formula & space group & case & functional & remark & result \\
\hline
gaseous P(O)H2 & - & name: dihydridooxophosphorus & B2GP-PLYP-D3(BJ)//ωB97X-D3(BJ) & not checked against measurements & VIE 9.72 eV; adiabatic ionization energy (AIE) 8.87 eV; vertical electron affinity 1.30 eV; adiabatic electron affinity (AEA) 1.76 eV; E(neutral) − E(anion) at the anion's equilibrium geometry 2.15 eV \\
beta-Si3N4 & P6_3/m & N vacancy defect complexed with an interstitial H atom, charge -1, spin 1/2, on the N site with 3 Si at a mean 1.74 Å, about C1 symmetry, nucleus: N with 3 Si at 1.71 to 1.77 Å, 3.91 Å from the atom with the most spin & HSE06 hybrid DFT & this charge is never the stable one & isotropic hyperfine parameter A_iso of ¹⁴N 24.5 MHz; ¹⁴N anisotropic hyperfine constant b (A∥ = a + 2b) 1.91 MHz; ¹⁴N nuclear quadrupole coupling constant -2.49 MHz; asymmetry of the EFG tensor 0.16; N↑ − N↓ in the atom's Voronoi cell 0.042 electrons; net s-electron spin within the atom's projector augmented-wave sphere 0.008 electrons \\
amorphous Ta2O5 surface with OH at an areal density of 4.7 nm⁻² & - & surface O atom (bonded to H and 2 Ta; 1.8 Å below the surface's top heavy atom; one of 2 alike) & HSE06 ΔSCF on r2SCAN+rVV10 geometries & its lab check passed, but had no case like this; one small patch, and a learned potential made the glass; the surface is metastable, as it has a lower form & O 1s CEBE (vs. vacuum, calibrated to one measured line) 537.01 eV; O 1s CLS relative to the substrate component 1.70 eV \\
BPSG with an atomic ratio B:P:Si = 3:2:14 (modeled as Si28B6P4O75) & - & reaction P-O + HF → P-F + H-O of one molecule with one P-O bond, at one 1.57 Å bond picked for a low transition state and for a low product, with the attacked P bonded to 4 O, and the leaving O to 1 P and 1 Si at an angle of 151° to the bond & PBE0-D3(BJ) on r2SCAN+rVV10 geometries & barely checked against measurements; the glass is a bond-switching model; other bonds change too; probably about 0.2 eV too low, to judge by coupled cluster on molecules; the highest of 2 saddles; the H passes by way of another atom; a higher saddle may lie on the way & barrier height ΔE‡ relative to the infinitely separated molecule and glass 0.50 eV; activation barrier ΔE‡ referenced to the molecule's most stable precursor state at the bond 1.10 eV \\
reaction Ru(tmm)(CO)3* + O* → Ru(CH2C(CH)CH2)(CO)3* + OH* on Ru(0001) & - & tmm: trimethylenemethane & RPBE//rev-vdW-DF2 & this method puts whole depositions too far uphill; a ligand is bound by another atom than usual & energy change of the surface reaction, each species adsorbed on its own 0.09 eV \\
amorphous oxide with a metal composition of In:Ga:Zn = 2:1:3 & - & O atom (bonded to 2 In and 1 Zn; to 2 In and 2 Zn without the defect; 3.78 Å from the defect) at interstitial H (charge +1; as a hydroxyl; nearest metals Zn at 2.3 Å, Zn at 2.4 Å, Ga at 2.5 Å, In at 2.9 Å and In at 2.9 Å) & r2SCAN meta-GGA & not checked against measurements; a learned potential made the glass; without the cell's charged background, about 0.2 eV higher per unit of positive charge; with the core hole its sign may differ & ΔEB(O 1s, initial state) with respect to the pristine-film O average -0.36 eV; O 1s BE shift (initial state only, same atom, defective minus pristine) -0.04 eV \\
gaseous SO2Br & - & name: bromodioxosulfur & B2GP-PLYP-D3(BJ)//ωB97X-D3(BJ) & not checked against measurements & VIE 10.64 eV; adiabatic ionization energy (rearranged cation) 9.73 eV; vertical electron affinity 3.29 eV; adiabatic electron affinity (AEA) 4.15 eV; E(neutral) − E(anion) at the anion's equilibrium geometry 4.32 eV \\
Heusler CuAuZn2 & Fm-3m & r2SCAN structure & r2SCAN meta-GGA & the lattice has imaginary phonons at 295 K in one or more functionals & ρλ at constant λ 8.04 ×10⁻¹⁶ Ω m² \\
monoclinic HfO2 & - & In-for-Hf substitution complexed with an O vacancy defect, charge -2, spin 1/2, on the O site with 3 Hf at a mean 2.08 Å, about C1 symmetry, nucleus: Hf with 7 O at 2.04 to 2.26 Å, 3.57 Å from the atom with the most spin & HSE06 hybrid DFT & hardly checked against measurements for such a metal; the orbital term is left out, and may be large; the isotropic part lacks core polarization & isotropic component of the ¹⁷⁷Hf hyperfine tensor 10.2 MHz; b(¹⁷⁷Hf) in A∥ = a + 2b -0.34 MHz \\
methyl-terminated amorphous SiO2 with residual OH (2.8 Si-CH3 and 1.4 OH per nm²), a model of SiOCH & - & HfCl4 adsorbed on a full inhibitor layer of (dimethylamino)trimethylsilane (bound by SiMe3(NMe2) + H* → SiC3H9* + C2H7N; 0.7 per nm²), 1.45 nm² cell & r2SCAN+rVV10 & not checked against measurements; one patch of a glass that a learned potential made; the slab may have a lower form & E_ads of the molecule (negative = bound) -0.45 eV \\
fluorinated β-Ga2O3(010), θ(F) = 11.6 nm⁻² & - & reaction Ga(TMEDA)* + 3 F* → Ga vacancy + GaF3(TMEDA)(g) (TMEDA = tetramethylethylenediamine) at a top Ga atom (originally bonded to 3 F and 2 O), 1.37 nm² cell & ωB97M-V//r2SCAN+rVV10 & not checked against measurements; the surface is metastable, as it has a lower form & ΔE_des of the etch product 5.52 eV \\
neutral complex [SbCl2(OH)(H2O)] in water & - & seesaw, singlet & B3LYP-D4/C-PCM with no outer waters & - & shortest Sb–Cl bond length 2.451 Å; length of the longest antimony–chlorine bond 2.509 Å; bond length R(Sb–OH) 2.004 Å; antimony–water bond length 2.553 Å \\